Calculated properties

bare C54-TiSi2(001), reacted MoF6 (split into F4Mo (on Si and Ti) and 2 × F (on Ti)), coverage 0.64 per nm² by r2SCAN on r2SCAN+rVV10 geometries (remark: the thin slab distorts; the surface is metastable, as it has a lower form; other products may be lower) → WF after adsorption 4.76 eV
surface dissociation step CCCHCHCC* + * → CCCHCCC* + H* on Al/Ir-terminated IrAl(110) by rev-vdW-DF2 (remark: not checked against measurements) → reaction energy E_rxn, non-interacting separate adsorbates 0.93 eV
ScAl₃ (space group Pm3̄m, cubic), brittle cleavage parallel to the (111) crystallographic plane, L12 structure, cut between atomic planes 2.36 Å apart, with Al and Sc outermost on both sides by r²SCAN → unrelaxed E_sep (opening δ = 0.15 Å) 0.073 J/m², unrelaxed E_sep (opening δ = 0.3 Å) 0.263 J/m², unrelaxed E_sep (opening δ = 0.45 Å) 0.517 J/m², unrelaxed E_sep (opening δ = 0.6 Å) 0.799 J/m², unrelaxed E_sep (opening δ = 0.8 Å) 1.172 J/m², unrelaxed E_sep (opening δ = 1.05 Å) 1.588 J/m²
Re_W in free-standing monolayer Janus 2H-WSSe by rev-vdW-DF2 (remark: such values missed their lab check) → (0/+1) donor level above the valence band 1.11 eV, donor ionization energy (0/+1) 0.64 eV, position of the +1/0 defect transition level relative to E_vac -4.53 eV, acceptor ionization energy (-1/0) 1.81 eV, (-1/0) acceptor level below the conduction band -0.06 eV, position of the 0/-1 defect transition level relative to E_vac -3.83 eV
clean (111) facet of Cu, reaction [C4H9S]* + HfCp(NMe2)3 → NMe2* + [C4H9S]Hf(C5H5)(NMe2)2* (HfCp(NMe2)3 = (cyclopentadienyl)tris(dimethylamido)hafnium) at a full inhibitor layer of diethyl sulfide (bound by Et2S → C4H9S* + ½ H2; 2.7 per nm²), less one molecule per cell,, 1.48 nm² cell by r2SCAN+rVV10 (remark: not checked against measurements; an unconfirmed saddle) → E_TS relative to the separated reactants 1.01 eV, activation barrier from the adsorbed state 2.00 eV
gaseous MoH2(HCOO)Cp by ωB97M-V//ωB97X-D3(BJ) (remark: a ground state's spin is unsure) → ground-state spin degeneracy 2S+1 3
dimer-reconstructed Si(100)-(2×1) surface with each dimer atom capped by one H, etch step (*Si)SiF3 + HF(g) + NH3(g) → *SiH + NH3(g) + SiF4(g) (HF breaking the last Si-Si back bond, with NH3 as the proton's relay; once the site has reacted with 2 HF), 1.18 nm² cell by transition-state theory on HSE06-D3(BJ)//r2SCAN+rVV10 (remark: r2SCAN+rVV10 missed its lab check on barriers; a higher saddle may lie on the way) → log10 of the rate coefficient in s⁻¹ for crossing the activation barrier from an intermediate, 25 °C 4.8, log10 of the rate coefficient in s⁻¹ for crossing the activation barrier from an intermediate, 250 °C 8.5, log10 of the rate coefficient in s⁻¹ for crossing the activation barrier from an intermediate, 600 °C 10.5
Mo-terminated A15 Mo3Si(001) / 4 atomic planes of hcp Ru(0001) / Mo-terminated A15 Mo3Si(001) junction, listed from the bottom up, matched at 4:15:4 surface cells, strained by up to 1.4%, each crystal's close-packed rows turned from the last one's by 14° then 14° by r²SCAN (remark: an idealized interface) → interlayer spacing (between the Ru and the upper Mo3Si) 1.72 Å, d_min(Ru–Si) across the Ru/upper Mo₃Si interface 2.44 Å, d_min(Ru–Mo) across the Ru/upper Mo₃Si interface 2.25 Å
alpha-Al₂O₃ (space group R3̄c, rhombohedral), interstitial O (Oᵢ), in its lowest form at each charge by HSE06 (remark: the supercell may bias an open shell's anisotropy; not checked against measurements) → defect level E(+1/0) − E_v, hydrostatic strain with ΔV/V₀ = -1.5% 1.164 eV, defect level E(+1/0) − E_v, hydrostatic strain with ΔV/V₀ = +1.5% 1.278 eV, Fermi level above E_V at which the stable charge state changes between +1 and 0, with +2% biaxial strain in the (001) plane 1.114 eV, thermodynamic transition level (+1/0) relative to the valence band maximum, uniaxial stress along [100] giving -1% strain, energetically preferred orientation 1.183 eV, thermodynamic transition level (+1/0) relative to the valence band maximum, uniaxial stress along [100] giving +1% strain, energetically preferred orientation 1.229 eV
bare TiN(100), reaction ZnEt2 → C4H9Zn* + H* (by C-H scission, on the surface's metal atoms; ZnEt2 = diethylzinc), 1.16 nm² cell by r2SCAN+rVV10 → C–H separation at the saddle point for the bond that breaks 1.79 Å, lower limit of the transition-state imaginary frequency 850 1/cm, ΔZPE‡ relative to the separated reactants -0.17 eV
corundum-type Ga₂O₃, Cu atom occupying a Ga lattice site (Cu_Ga) by DD-RSH-CAM (remark: the carriers may be the host's own; a charge may not be stable; this method missed its lab check) → maximum stable charge state 2 e
4H-SiC (space group P6₃mc, hexagonal), pair made of a B atom occupying a Si lattice site and a F atom occupying a C lattice site (B_Si–F_C), 4H polytype, charge 0, Cs symmetry, atom: the defect's B, with 3 C as neighbours by r²SCAN → on-site IFC along the stiffest principal axis (rest of the lattice fixed) 22.8 eV/Å², on-site force constant along the intermediate principal axis (all other atoms fixed) 20.7 eV/Å², on-site force constant along the softest direction (all other atoms fixed) 14.8 eV/Å²
interstitial molecular O₂ in amorphous indium zinc oxide (In:Zn = 1:1), charge -1, as a superoxide ion, with O bonded to In at 2.27 Å, and O bonded to Zn at 2.13 Å, Zn at 2.19 Å by r²SCAN (remark: a learned potential made the glass) → interatomic distance in the O–O bond 1.321 Å, highest harmonic vibrational frequency of the defect atoms (host fixed) 1177 1/cm, mean QTAIM charge of those O atoms -0.41 e
polar orthorhombic (Pca2_1) ZrO₂, La on 3.12% of cation sites, Al on 3.12% of cation sites, compensating O vacancies on 1.56% of O sites, stress-free, one quasi-random Zr30LaAlO63 cell, lowest unconstrained path found for polarization reversal in 32 formula units by HSE06 on r2SCAN+rVV10 geometries (remark: not checked against measurements) → energy barrier for polarization reversal 15.1 meV per formula unit
amorphous oxide with a metal composition of In:Ga:Zn = 2:1:1, Zn atom (bonded to 5 O; 3.18 Å from the defect) at interstitial H (charge -1; as a hydroxyl; nearest metals In at 2.6 Å, In at 2.7 Å, Zn at 2.8 Å, Ga at 2.8 Å and Zn at 3.2 Å) by r²SCAN (remark: such values missed their lab check; a learned potential made the glass; it may ionize in a larger cell; metals trap two of the electrons, and in HSE06 such forms are almost never as stable as charge +1) → nuclear quadrupole coupling constant C_Q of ⁶⁷Zn -19.6 MHz, asymmetry η_Q of the quadrupole coupling tensor 0.58
MgO (space group Fm-3m), Sb on Mg's site, charge +3, no free-carrier scattering, 1e20 defects/cm³ by HSE06 (partly with r2SCAN force constants) + T-matrix and Boltzmann transport (remark: the same calculation in r2SCAN missed its lab check on dopants that give free carriers; the defect's scattering is probably a little low) → average rate of phonon scattering by defects at 2 THz 2.5 ns⁻¹, average rate of phonon scattering by defects at 3 THz 18 ns⁻¹, average rate of phonon scattering by defects at 4 THz 140 ns⁻¹, average rate of phonon scattering by defects at 6 THz 180 ns⁻¹, average rate of phonon scattering by defects at 8 THz 160 ns⁻¹, average rate of phonon scattering by defects at 12 THz 230 ns⁻¹
amorphous Ga-Zn-O with Ga:Zn = 2:1, Zn atom (neighbours O at 1.89, 1.95, 1.97 and 2.01 Å; nearest metal Zn at 3.01 Å; 4.72 Å from the defect) at an O vacancy holding one H (charge 0; as H on metal; the missing O was bonded to 3 Ga; nearest metals Ga at 1.7 Å, Ga at 1.9 Å, Ga at 2.2 Å, Zn at 3.1 Å and Ga at 3.1 Å) by r²SCAN (remark: not checked against measurements; a learned potential made the glass; the isotropic part lacks core polarization; this form is never the stable one in HSE06) → a_iso(⁶⁷Zn) 12.6 MHz, zinc-67 principal hyperfine parameter A of smallest magnitude 11.6 MHz, principal value of A(⁶⁷Zn) with the second-largest magnitude 11.7 MHz, largest-magnitude ⁶⁷Zn A-tensor principal component 14.7 MHz
HCOOH adsorbed on Ru(10-11) by optB88-vdW//rev-vdW-DF2 (remark: the same calculation in rev-vdW-DF2 missed its lab check) → adsorption energy E_ads (negative = bound) -1.06 eV, formation energy (gas-phase references: H₂O, CH₄, H₂) 0.84 eV
loss of one H from SiHOC(CH₃)(CHC(CH₃)(O))* to form SiOC(CH₃)(CHC(CH₃)(O))* and H* on cobalt (0001) by harmonic transition-state theory on optB88-vdW//rev-vdW-DF2 (remark: the same calculation in rev-vdW-DF2 missed its lab check on barriers) → 200 °C forward rate constant, log10(k/s⁻¹) 7.1, 300 °C forward rate constant, log10(k/s⁻¹) 8.2, 400 °C forward rate constant, log10(k/s⁻¹) 8.9, log10 of the backward rate constant in site⁻¹ s⁻¹ at 300 °C and unit coverages 7.8
gas-phase reaction SiF(NMe2)3 → SiF(NMe2)2 + NMe2 by a collision-limit estimate on CCSD(T)//PBE0-D3(BJ) (remark: not checked against measurements) → log10 of the upper limit to the high-pressure-limit rate constant (s⁻¹) at 200 °C -26.7, log10 of the upper limit to the high-pressure-limit rate constant (s⁻¹) at 300 °C -18.5, log10 of the upper limit to the high-pressure-limit rate constant (s⁻¹) at 400 °C -12.7
SiCl₃OCH(CH₃)₂ on Si/Ti-terminated Ti₅Si₃(0001) by detailed balance with unit sticking on optB88-vdW//rev-vdW-DF2 (remark: the same calculation in rev-vdW-DF2 missed its lab check on binding energies; the program warned about an electronic state; some starts fell apart, so it may be short-lived) → desorption rate constant at 200 °C, log10(k/s⁻¹) -9.3, desorption rate constant at 300 °C, log10(k/s⁻¹) -4.6, desorption rate constant at 400 °C, log10(k/s⁻¹) -1.3
one Ca atom on free-standing monolayer h-BN with a single B vacancy by r2SCAN+rVV10 (remark: this method missed its lab check) → E_bind at the most favourable binding site, free-atom reference, positive when bound 7.29 eV, saddle-point energy for permeation relative to the free atom -3.94 eV, lowest-energy-site energy with respect to bulk calcium -5.05 eV, saddle-point energy for Ca permeation through the sheet, relative to bulk Ca -1.71 eV, energy of the lowest-energy site referenced to the adatom on the pristine sheet -7.10 eV, transition-state energy for passing through the sheet, relative to an adatom on the pristine sheet -3.75 eV
first transition state in the aqueous oxidation of the Si-Si bond of SiF-Si under the dimer of a nine-atom cage cut from Si(100) and capped with H (a cluster model of silicon) by H2O2, 3 further explicit waters, etchant at 1 mol/L, multistep oxidation; at this point: Si-O forms and H transfer by ωB97M-V/SMD//B3LYP-D4 → Wiberg index of the scissile Si–Si bond to the leaving group 0.93, intrinsic atomic orbital (IAO) charge on the Si center 0.75 e, leaving-silicon IAO charge 0.17 e, Wiberg bond index (WBI) for the incipient Si–O bond 0.39
solid compound Ga(C₄H₁₁N)H₃ (C₄H₁₁N denotes the species with SMILES CC(C)(C)N), molecular crystal, space group Pnma, 4 formula units per primitive cell by PBE0-D4//rev-vdW-DF2 (remark: the same calculation in rev-vdW-DF2 missed its lab check on differences between like compounds) → static sublimation energy without vibrational contributions 85.1 kJ/mol, enthalpy of sublimation at 298 K, estimated as the static sublimation energy minus 2RT 80.1 kJ/mol, D4 dispersion correction to the static sublimation energy 57.4 kJ/mol
gaseous RuCp(CO), name: carbonyl(cyclopentadienyl)ruthenium by binary-encounter-Bethe (BEB) theory on Hartree-Fock orbitals with an ωB97M-V threshold (remark: not checked against measurements; Hartree-Fock's electronic state may differ from DFT's) → total electron ionization (EI) cross-section maximum 18.9 Å², electron kinetic energy at the ionisation cross-section peak (E_peak) 78 eV
AbA-BcB-AbA-CaC-AcA-stacked 5-layer WSe₂, sites lettered from the bottom, anions in capitals by HSE06 on r2SCAN+rVV10 geometries (remark: not checked against measurements) → valence-band maximum (VBM) at Γ vs. vacuum above the slab -5.188 eV, layer-resolved VBM weight (layer 1, numbered bottom to top) 10 %, layer-resolved VBM weight (layer 2, numbered bottom to top) 40 %, layer-resolved VBM weight (layer 3, numbered bottom to top) 36 %, layer-resolved VBM weight (layer 4, numbered bottom to top) 13 %, layer-resolved VBM weight (layer 5, numbered bottom to top) 2 %
CdTe (space group F4̄3m, cubic), interstitial helium at an intrinsic stacking fault on the (111) plane, charge 0 by r²SCAN → Q_Bader(He), lowest-energy fault site -0.05 e, distance between helium and its closest atom at the energetically most favorable site in the fault 2.987 Å, Bader charge of He far from the fault -0.05 e, He nearest-neighbour distance far from the fault plane 2.888 Å, relaxation volume at a bulk-like site far from the fault plane 3.8 Å3
InGaZnO₄ in the amorphous state, In atom (bonded to 5 O; to 6 O without the defect; 2.15 Å from the defect) at an O vacancy (charge +2; the missing O was bonded to 3 In and 1 Ga; nearest metals In at 2.2 Å, Ga at 2.4 Å, In at 2.4 Å, In at 2.6 Å and Ga at 3.4 Å) by LAK on r2SCAN geometries (remark: such values missed their lab check, which had only other elements; a learned potential made the glass) → ¹¹⁵In quadrupole coupling C_Q (eQV_zz/h) 226 MHz
m-ZrO₂(1̄11) hydroxylated with 4.5 bridging OH nm⁻², reaction O-H* + Ru(tmm)(CO)3 → O-Ru(CO)3(tmm·H)* (Ru(tmm)(CO)3 = tricarbonyl(trimethylenemethane)ruthenium) at a full inhibitor layer of acetylacetone (enol) (bound by Hacac + OH* → C5H7O2* + H2O; 3.0 per nm²), less one molecule per cell,, 1.33 nm² cell, gas at 10 Pa by transition-state theory on ωB97M-V//r2SCAN+rVV10 (remark: not checked against measurements; the product can fall back, so it assumes a further step that takes 1 s; the reference layer relaxed to a lower form; with estimated vibrations) → log10 of the net turnover frequency in s⁻¹ at 150 °C, neglecting competing reactions -15.0, log10 of the net turnover frequency in s⁻¹ at 250 °C, neglecting competing reactions -14.7, log10 of the net turnover frequency in s⁻¹ at 350 °C, neglecting competing reactions -14.5
In_B in free-standing monolayer h-BN by r2SCAN+rVV10 + SOC (remark: such values missed their lab check) → acceptor ionization energy (-1/0) 2.45 eV, position of the 0/-1 defect transition level relative to E_vac -3.59 eV
gas-phase dissociation GeCl3(OEt) → GeCl3 + OEt by B2GP-PLYP-D3(BJ)//ωB97X-D3(BJ) (remark: not checked against measurements; a structure keeps a stray imaginary mode) → ΔE_diss(0 K) 3.73 eV
the reaction C2H5* → C2H4* + H* on Rh(111) by rev-vdW-DF2 (remark: not checked against measurements) → reaction energy E_rxn, non-interacting separate adsorbates -0.37 eV